Simulation summary

| Compound | Space group | System | Functional | Remark | Result |
|---|---|---|---|---|---|
| silicon monoselenide | #62 | wavelength: 940, thickness: 600, diameter: 5, bias: 1.2, gap: HSE06, bands: hse06 | a photodiode's simulation (drift-diffusion, with HSE06's gap and carriers and r²SCAN+rVV10's spectrum) | - | PD bandwidth 11.25 GHz; quantum efficiency at a wavelength of 940 nm 98 %; bandwidth-efficiency product (BEP) 11.02 GHz; saturation photocurrent density 2151.6 A/cm² |
| Ba$_2$Pd(AsO$_4$)$_2$ | #12 | wavelength: 193, thickness: 2000, diameter: 50, bias: 3, gap: HSE06, bands: semilocal | a photodiode's simulation (drift-diffusion, with HSE06's gap and AMSET on r²SCAN's bands) | - | PD bandwidth 0.11 GHz; quantum efficiency at a wavelength of 193 nm 100 %; bandwidth-efficiency product (BEP) 0.11 GHz; saturation photocurrent density 5.0 A/cm² |
| RaNiO2 | Cmcm | - | a photodiode's simulation (drift-diffusion, with HSE06's gap and AMSET on r²SCAN+U's bands) | - | PD bandwidth 2.19 GHz; bandwidth-efficiency product (BEP) 1.44 GHz; saturation photocurrent density 1925.4 A/cm² |
| cubic tin dioxide | #205 | - | a photodiode's simulation (drift-diffusion, with HSE06's gap and AMSET on r²SCAN's bands) | - | PD bandwidth 7.43 GHz; bandwidth-efficiency product (BEP) 7.43 GHz; saturation photocurrent density 725.5 A/cm²; quantum efficiency at a wavelength of 248 nm 100 % |
| Ba2Sr5B4S13 | C2/c | - | a photodiode's simulation (drift-diffusion, with HSE06's gap and AMSET on r²SCAN's bands) | for evenly absorbed light, since the calculation absorbs none | PD bandwidth 0.03 GHz; saturation photocurrent density 6.1 A/cm² |
| Ge$_2$MoO$_5$ | #14 | wavelength: 248, thickness: 2000, diameter: 50, bias: 3, gap: HSE06, bands: semilocal | a photodiode's simulation (drift-diffusion, with HSE06's gap and AMSET on r²SCAN's bands) | - | PD bandwidth 0.14 GHz; quantum efficiency at a wavelength of 248 nm 100 %; bandwidth-efficiency product (BEP) 0.14 GHz; saturation photocurrent density 9.1 A/cm² |
| Sn$_2$MoO$_5$ | #14 | - | a photodiode's simulation (drift-diffusion, with HSE06's gap and AMSET on r²SCAN's bands) | - | PD bandwidth 0.17 GHz; bandwidth-efficiency product (BEP) 0.17 GHz; saturation photocurrent density 21.8 A/cm²; quantum efficiency at a wavelength of 248 nm 100 % |
| rock-salt PbSe | Fm-3m | wavelength: 850, thickness: 600, diameter: 5, bias: 1.2, gap: HSE06, bands: hse06, shift: 0.11 | a photodiode's simulation (drift-diffusion from r²SCAN+rVV10 and HSE06, with an input set by hand) | with an input set by hand | PD bandwidth 44.32 GHz; quantum efficiency at a wavelength of 850 nm 100 %; bandwidth-efficiency product (BEP) 44.16 GHz; saturation photocurrent density 55204.5 A/cm² |
| BaSbO2Cl | Cmcm | - | a photodiode's simulation (drift-diffusion, with HSE06's gap and carriers and r²SCAN+rVV10's spectrum) | for evenly absorbed light, since the calculation absorbs none | PD bandwidth 1.78 GHz; saturation photocurrent density 983.1 A/cm² |
| BaSi2O5 | Pnma | - | a photodiode's simulation (drift-diffusion, with HSE06's gap and AMSET on r²SCAN's bands) | for evenly absorbed light, since the calculation absorbs none | PD bandwidth 0.09 GHz; saturation photocurrent density 18.0 A/cm² |
| InGeSe | #166 | wavelength: 850, thickness: 600, diameter: 5, bias: 1.2, gap: HSE06, bands: hse06, electron mobility: 270 | a photodiode's simulation (drift-diffusion from r²SCAN+rVV10 and HSE06, with an input set by hand) | with an input set by hand | PD bandwidth 49.79 GHz; quantum efficiency at a wavelength of 850 nm 83 %; bandwidth-efficiency product (BEP) 41.51 GHz; saturation photocurrent density 10665.6 A/cm² |
| thallium gallium diselenide | #140 | - | a photodiode's simulation (drift-diffusion, with HSE06's gap and AMSET on r²SCAN's bands) | - | PD bandwidth 3.03 GHz; bandwidth-efficiency product (BEP) 2.98 GHz; saturation photocurrent density 759.8 A/cm² |
| Pb$_2$Ga$_2$S$_5$ | #61 | - | a photodiode's simulation (drift-diffusion, with HSE06's gap and AMSET on r²SCAN's bands) | - | PD bandwidth 1.42 GHz; bandwidth-efficiency product (BEP) 1.42 GHz; saturation photocurrent density 255.1 A/cm²; quantum efficiency at a wavelength of 355 nm 100 % |
| SrBiO$_3$ | #14 | - | a photodiode's simulation (drift-diffusion, with HSE06's gap and AMSET on r²SCAN's bands) | - | PD bandwidth 8.87 GHz; bandwidth-efficiency product (BEP) 8.87 GHz; saturation photocurrent density 1308.2 A/cm²; quantum efficiency at a wavelength of 580 nm 100 % |
| barium tetragermanate-type BaSi$_4$O$_9$ | #150 | - | a photodiode's simulation (drift-diffusion, with HSE06's gap and AMSET on r²SCAN's bands) | for evenly absorbed light, since the calculation absorbs none | PD bandwidth 0.27 GHz; saturation photocurrent density 65.9 A/cm² |
| AuAsS | Pca21 | wavelength: 980, thickness: 1500, diameter: 20, bias: 2, gap: G0W0, bands: hse06 | a photodiode's simulation (drift-diffusion, with G0W0's gap, HSE06's carriers and r²SCAN+rVV10's spectrum) | - | PD bandwidth 9.71 GHz; quantum efficiency at a wavelength of 980 nm 98 %; bandwidth-efficiency product (BEP) 9.54 GHz; saturation photocurrent density 1252.4 A/cm² |
| Mg2CdWO6 | R3 | - | a photodiode's simulation (drift-diffusion, with HSE06's gap and AMSET on r²SCAN's bands) | - | PD bandwidth 2.4127 GHz; bandwidth-efficiency product (BEP) 2.41 GHz; saturation photocurrent density 394.5 A/cm²; quantum efficiency at a wavelength of 213 nm 100 % |
| Ag2W2O7 | P-1 | - | a photodiode's simulation (drift-diffusion, with HSE06's gap and AMSET on r²SCAN's bands) | relaxed again to a volume 8% smaller than its try's | PD bandwidth 0.24 GHz; bandwidth-efficiency product (BEP) 0.24 GHz; saturation photocurrent density 20.2 A/cm²; quantum efficiency at a wavelength of 248 nm 100 % |
| BiSeCl | Pnma | - | a photodiode's simulation (drift-diffusion, with HSE06's gap and AMSET on r²SCAN's bands) | - | PD bandwidth 1.27 GHz; bandwidth-efficiency product (BEP) 1.27 GHz; saturation photocurrent density 219.2 A/cm²; quantum efficiency at a wavelength of 355 nm 100 % |
| NaSi$_2$N$_3$ | #36 | - | a photodiode's simulation (drift-diffusion, with HSE06's gap and carriers and r²SCAN's spectrum) | for evenly absorbed light, since the calculation absorbs none | PD bandwidth 23.62 GHz; saturation photocurrent density 13874.0 A/cm² |
| Cu$_2$ZnSiSe$_2$S$_2$ | #5 | wavelength: 470, thickness: 400, diameter: 20, bias: 0.8, gap: HSE06, bands: semilocal | a photodiode's simulation (drift-diffusion, with HSE06's gap and AMSET on r²SCAN's bands) | - | PD bandwidth 23.75 GHz; quantum efficiency at a wavelength of 470 nm 65 %; bandwidth-efficiency product (BEP) 15.522 GHz; saturation photocurrent density 5738.2 A/cm² |
| HgCd$_2$Te$_2$Se | #119 | wavelength: 850, thickness: 600, diameter: 5, bias: 1.2, gap: HSE06, bands: hse06 | a photodiode's simulation (drift-diffusion, with HSE06's gap and carriers and r²SCAN+rVV10's spectrum) | - | PD bandwidth 49.60 GHz; quantum efficiency at a wavelength of 850 nm 95 %; bandwidth-efficiency product (BEP) 47.16 GHz; saturation photocurrent density 12656.4 A/cm² |
| tellurium disulfide | #166 | - | a photodiode's simulation (drift-diffusion, with HSE06's gap and carriers and r²SCAN+rVV10's spectrum) | - | PD bandwidth 2.08 GHz; bandwidth-efficiency product (BEP) 2.05 GHz; saturation photocurrent density 4156.1 A/cm²; quantum efficiency at a wavelength of 850 nm 99 % |
| YSc3S6 | P21/m | - | a photodiode's simulation (drift-diffusion, with HSE06's gap and AMSET on r²SCAN's bands) | - | PD bandwidth 15.28 GHz; bandwidth-efficiency product (BEP) 15.16 GHz; saturation photocurrent density 3016.4 A/cm² |
| magnesium orthovanadate | #64 | - | a photodiode's simulation (drift-diffusion, with HSE06's gap and AMSET on r²SCAN's bands) | for evenly absorbed light, since the calculation absorbs none | PD bandwidth 0.50 GHz; saturation photocurrent density 140.9 A/cm² |
| ScIn$_3$S$_6$ | #141 | wavelength: 580, thickness: 500, diameter: 5, bias: 0, gap: HSE06, bands: semilocal | a photodiode's simulation (drift-diffusion, with HSE06's gap and AMSET on r²SCAN's bands) | - | PD bandwidth 5.29 GHz; quantum efficiency at a wavelength of 580 nm 23 %; bandwidth-efficiency product (BEP) 1.23 GHz; saturation photocurrent density 1410.6 A/cm² |
| Ga$_4$GeSb$_2$Te | #82 | wavelength: 940, thickness: 600, diameter: 5, bias: 1.2, gap: HSE06, bands: hse06 | a photodiode's simulation (drift-diffusion, with HSE06's gap and carriers and r²SCAN's spectrum) | - | PD bandwidth 110.09 GHz; quantum efficiency at a wavelength of 940 nm 87 %; bandwidth-efficiency product (BEP) 95.77 GHz; saturation photocurrent density 42618.9 A/cm² |
| ScGaN2 | Pmc21 | wavelength: 266, thickness: 1000, diameter: 30, bias: 2, gap: HSE06, bands: semilocal | a photodiode's simulation (drift-diffusion, with HSE06's gap and AMSET on r²SCAN's bands) | - | PD bandwidth 23.50 GHz; quantum efficiency at a wavelength of 266 nm 100 %; bandwidth-efficiency product (BEP) 23.49 GHz; saturation photocurrent density 3871.3 A/cm² |
| BiSbTe$_3$ | #62 | wavelength: 980, thickness: 1500, diameter: 30, bias: 3, gap: HSE06, bands: hse06, shift: 0.25 | a photodiode's simulation (drift-diffusion from r²SCAN and HSE06, with an input set by hand) | with an input set by hand | PD bandwidth 7.20 GHz; quantum efficiency at a wavelength of 980 nm 100 %; bandwidth-efficiency product (BEP) 7.20 GHz; saturation photocurrent density 2749.4 A/cm² |
| BiCuTe$_2$ | #62 | - | a photodiode's simulation (drift-diffusion, with HSE06's gap and carriers and r²SCAN+rVV10's spectrum) | - | PD bandwidth 9.29 GHz; bandwidth-efficiency product (BEP) 9.29 GHz; saturation photocurrent density 2892.5 A/cm²; quantum efficiency at a wavelength of 940 nm 100 % |
| BiSbS$_3$ | #62 | wavelength: 520, thickness: 2000, diameter: 20, bias: 3, gap: HSE06, bands: semilocal | a photodiode's simulation (drift-diffusion, with HSE06's gap and AMSET on r²SCAN's bands) | - | PD bandwidth 1.92 GHz; quantum efficiency at a wavelength of 520 nm 100 %; bandwidth-efficiency product (BEP) 1.92 GHz; saturation photocurrent density 582.6 A/cm² |
| Zn3BeS4 | R3m | - | a photodiode's simulation (drift-diffusion, with HSE06's gap and AMSET on r²SCAN's bands) | for evenly absorbed light, since the calculation absorbs none | PD bandwidth 3.22 GHz; saturation photocurrent density 460.4 A/cm² |